First-principles data

Crystal; Symmetry; Case; Method; Remark; Result
monoclinic CuAg3Br4Cl4; C2/m; -; HSE06+D3(BJ); -; "density of states within about 0.4 eV of the Fermi level 0.267 states/eV per atom; spin polarisation near the Fermi level -15.83 %; largest spin moment on one atom 0.648 μB"
Pd3Cu; Pmmm; -; r2SCAN; without LO-TO splitting; highest zone-center phonon frequency 220 cm-1
Sr2SbAsH2; Pm; -; GAM; -; highest zone-centre vibration of the computed cell 1961 cm⁻¹
Zn2ScPd2; C2/m; on the lattice of Mg2ScPd2; r2SCAN; -; density of states within about 0.2 eV of the Fermi level 0.487 states/eV per atom
Sc3N2; R-3m; -; N12; -; formation energy -1.41 eV/atom
tetragonal BeAg2SnTe4; I-42m; -; PBEsol+SOC; -; density of states within about 0.2 eV of the Fermi level 0.190 states/eV per atom
rhombohedral ScPdCu3Ni; R3m; -; PET-OMat-S (machine-learned potential); -; "transverse speed of sound in a polycrystal 2.635 km/s; elastic Debye temperature 368.8 K"
trigonal Cu2ThBr6; P-31m; -; r2SCAN+D3(BJ); without LO-TO splitting; highest zone-center phonon frequency 188 cm-1
rhombohedral LaIr; R-3m; -; HSE06; -; theoretical band gap 0.00 eV
tetragonal MoIr2Cu; I4/mmm; -; MACE-MPA-0 (machine-learned potential); -; volume 14.0 Å³/atom
Ba3CaBiTe2Br; Immm; -; HSE06; -; mean distance from Ca to its 6 nearest neighbours 3.387 Å
antiperovskite Sc3CSn; -; -; PET-OMAD-S (machine-learned potential); -; volume 18.0 Å³/atom
monoclinic ordered Sc0.5Al0.5N; C2/m; -; HSE06; -; theoretical smallest direct gap 3.541 eV
WIr; P4/mmm; -; HSE06; -; "density of states within about 0.2 eV of the Fermi level 0.317 states/eV per atom; mean Fermi velocity 10.19 10⁵ m/s"
trigonal ordered WSe1.25Te0.75; P3m1; +3% strain applied along the [1-100] axis; r2SCAN+rVV10; -; volume 22.8 Å³/atom
trigonal Pb4Si3C; P3m1; -; HSE06; without LO-TO splitting; highest zone-center phonon frequency 494 cm-1
LiSc2In; Cmcm; -; HSEsol; -; density of states within about 0.2 eV of the Fermi level 0.401 states/eV per atom
tetragonal Ta2NbAu; P4/mmm; -; PET-OMat-S (machine-learned potential); -; volume 18.1 Å³/atom
trigonal Hf2NbSe2Te4; P3m1; -; HSE12s; -; density of states within about 0.2 eV of the Fermi level 0.323 states/eV per atom
hexagonal ordered Hf0.5Ti0.5B2; P6/mmm; 1/1 superlattice; OFR2; -; volume 9.2 Å³/atom
hexagonal MnIn; P6/mmm; -; r2SCAN; without LO-TO splitting; highest zone-center phonon frequency 250 cm-1
monoclinic LiAg2Al3O6; C2/m; -; MACE-MPA-0 (machine-learned potential); -; bulk modulus 143 GPa
orthorhombic MnInNO; Pmc2_1; keeping the MgInNO lattice; PBEsol; -; "density of states within about 0.2 eV of the Fermi level 0.172 states/eV per atom; spin polarisation near the Fermi level 61.69 %; largest spin moment on one atom 3.869 μB"
orthorhombic SiC; I2_12_12_1; -0.5% (001) biaxial strain; vdW-DF3-opt2; -; "energy relative to the unstrained cell 0.581 meV/atom; mean in-plane stress, positive in tension -1.556 GPa"